1. single HCl molecule on a pristine freestanding hexagonal SiO2 bilayer, activated complex for permeation: r2SCAN+rVV10 mean in-plane outward displacement of the nearest Si atoms from the guest (pore widening) 0.04 Å, mean in-plane outward displacement of the nearest O atoms from the guest (pore widening) 0.07 Å
2. Mg_3 on single-layer MoSe2, no reaction with the surface: rev-vdW-DF2 (remark: the same calculation in r2SCAN+rVV10 missed its lab check) E(heaped or upright) − E(flat-lying) 0.44 eV
3. C interstitial near the polar-face interfaces of SiO2 on 4H-SiC, model 3, 0.6 Å into amorphous SiO2 from interface 2, C face (000-1) of 4H-SiC against SiO2, bonded to 1 C + 1 O at charge +2 and to 1 C + 1 H + 1 O + 1 Si at charge -2: HSE (remark: one site in one model; this method missed its lab check) isotropic part of the 17O hyperfine tensor at the atom with the largest spin, charge state +1 -29.3 MHz
4. Fe_6 cluster on the clean AlN(10-10) surface, lowest-energy flat-lying configuration: r2SCAN+rVV10 (remark: the flat form isn't level) smallest Fe-Fe separation within the cluster 2.21 Å, minimum distance to surface N atoms 1.90 Å, Q_Bader of the cluster 0.36 e, cluster-projected net spin moment, Hirshfeld scheme 19.1 μ_B, adhesion energy relative to the free cluster frozen in its supported geometry (positive = bound) 9.75 eV
5. NiCp(NO) adsorbed on Al/Ni-terminated NiAl(110) precovered with 2.1 CH3CH(CH2)CH3 per nm², 0.94 nm² cell: rev-vdW-DF2 (remark: this method missed its lab check on clean surfaces) adsorption energy E_ads (negative = bound) -2.31 eV, coverage-induced change in adsorption energy from the clean surface (positive if weaker) -0.21 eV
6. alpha-aluminum(III) oxide (#167), O vacancy adjacent to an Y-for-Al substitution, M_tot = 1 μ_B at q = -1, M_tot = 0 μ_B at q = -2: r²SCAN (remark: the spin is unsure; a lower electronic state was found; such values missed their lab check) emission linewidth at 0 K for hole capture by the -2 charge state 0.68 eV
7. amorphous In-Ga-Zn oxide (In:Ga:Zn = 2:3:1), In atom (bonded to 6 O; 3.57 Å from the defect) at an O vacancy (charge +2; the missing O was bonded to 1 In and 2 Ga; nearest metals Ga at 1.9 Å, In at 2.0 Å, Ga at 2.2 Å, In at 2.9 Å and Ga at 3.6 Å): LAK on r2SCAN geometries (remark: such values missed their lab check, which had only other elements; a learned potential made the glass; includes a lasting rearrangement of the glass) ¹¹⁵In NMR quadrupolar coupling parameter C_Q 44 MHz
8. hydrolytic transition state of the W-O bond of cluster WO2(OH)-OWO2OH (WO3 model) in water, 2 further explicit waters, in pure water, hydrolysis; at this point: W-O breaks: ωB97M-V/SMD//B3LYP-D4 W–O(leaving group) Wiberg bond index 0.05, intrinsic atomic orbital (IAO) charge on the W center 2.14 e, IAO-derived partial atomic charge on the O being displaced -0.72 e